[r2SCAN] TiTaNb2C3 (R3m, #160), Vac_C⁰ (site 3 of 3), simulation box of 28 atoms: mean radial shift ⟨Δr⟩ of the defect's first neighbours (negative if inward) = 0.073 Å, maximum host-atom displacement Δr_max = 0.100 Å
[HSE06+D3(BJ)] ZrSeTe (P63mc, #186), ultrathin sheet, number of layers: 2: VBM depth below vacuum = 5.1 eV
[PBEsol] LaSc3Al8 (Cm, #8): DOS within ~0.4 eV of EF = 0.593 states/eV per atom
[r2SCAN] BaMgAuSi2 (F222): a = 6.358 Å, length of lattice vector b = 6.361 Å, unit-cell parameter c = 10.85 Å, theoretical density = 6.277 g/cm³, mean nearest-neighbor separation = 2.734 Å, mean nearest-neighbour (NN) distance of silicon for a coordination number of 5 = 2.647 Å
[HSE12] B1 yttrium antimonide: DOS within ~0.2 eV of EF = 0.077 states/eV per atom
[SOGGA11] ScNi3B2 (Imma, #74), Ni_Sc⁰, 36-atom supercell, elemental reference states (remark: doubtful: it includes the strain energy of another functional's geometry): E_f = 0.9 eV
[LDA] In5AlAs3Sb3 (Amm2, #38), Vac_In⁰ (5-fold site), 24-atom supercell, elemental reference states (remark: doubtful: it includes the strain energy of another functional's geometry): E_f = 0.7 eV
[HSE06] iron vanadate (Imma, #74), As_O (next to 1 V), on 1 of 16 sublattice sites: calculated widest DOS gap near the Fermi level EF = 1.045 eV, calculated energy separation between the highest filled and lowest empty states = 1.045 eV, total spin magnetic moment of the cell = 3 μ_B, maximum atom-resolved spin moment = 4.228 μ_B; vs expt.: undoped FeVO4 (P-1): optical gap 2.1 eV
[r2SCAN+SOC] TaWN(1 0 0) slab (P4/nmm, #129), d_slab = 6.1 Å: DOS within ~0.2 eV of EF = 0.619 states/eV per atom
[r2SCAN] BaPdGa (P63/mmc, #194): a = 4.399 Å, unit-cell parameter c = 9.773 Å
[r2SCAN] ordered Cs1.5Rb0.5KSb(11-20) slab (P3m1, #156), d_slab = 15.4 Å: VBM depth below vacuum = 2.4 eV
[LDA] zinc tetracyanoborate (P-3m1, #164), ultrathin sheet, 1L (remark: doubtful: it includes the strain energy of another functional's geometry): enthalpy of formation = 0.3 eV/atom
[BEEF-vdW] Ru5Rh2Al7 (P2/m, #10), Cu_Ru (site 2 of 3), on 1 of 10 sublattice sites: energy of substitution = 0.3 eV
[r2SCAN] SrMnSb2(1 0 0) slab (P4/nmm, #129), d_slab = 8.7 Å (remark: not the ground state): net spin moment = 0.8 Bohr magnetons per atom
[HSE06] ordered Sc0.875In0.125N (P4/mmm, #123): calculated widest DOS gap near the Fermi level EF = 1.058 eV, calculated energy separation between the highest filled and lowest empty states = 1.058 eV
[PET-OMat-S (machine-learned potential)] Y3RhGa3Si2 (P-62m, #189): enthalpy of formation = -0.8 eV/atom
[HISS+SOC] Sb2OSSe (C2/m, #12), ultrathin sheet, number of layers: 2: VBM depth below vacuum = 5.8 eV
[PET-OMat-S (machine-learned potential)] Li2ReO3 (R-3c), neutral Li-on-Re antisite, 48-atom cell, from the pure elements: E_f = -3.9 eV
[HSE06] Cs2LiTlCl6 (Fm-3m, #225), Vac_Cl⁰, simulation box of 30 atoms (remark: doubtful): total spin magnetic moment of the cell = 0.998 μ_B
[HSE06] TiW3 (R-3m, #166): calculated energy band gap = 0.0 eV
[r2SCAN] HfSb3 (Cmcm, #63): bulk modulus K = 81 GPa
[PBEsol] MgCdZnS3 (P63mc), (10-10) surface, 3.4 Å film: surface formation energy = 0.6 J/m²
[r2SCAN] Pd3Te4 (I41/amd, #141), Cu_Pd (4-fold site), on 1 of 12 sublattice sites: energy of substitution = 0.6 eV
[WC] Hf3Zr2TaN6 (P3m1, #156) (remark: doubtful: it includes the strain energy of another functional's geometry): enthalpy of formation = -1.7 eV/atom